W2Mo in Fmmm was studied in SevenNet-0 (machine-learned potential), where its atomic volume equals 16 Å3/atom.
SnSSe in Imma was studied in DFT-LDA (remark: doubtful: it includes the strain energy of another functional's geometry), where its ΔEf equals -0.4 eV/atom.
Experiment gives Pd (Fm-3m) a work function of 5 eV (polycrystal, preferred literature value). Within DFT (PBEsol), face-centered cubic palladium (0 0 1) (9.7 Å thick) is found to have a workfunction of 5.2 eV.
The (11-20) surface of GaAlSbBi in R3m (4.5 Å film) was studied in DFT (PBE), where its E_surf equals 0.3 J m-2.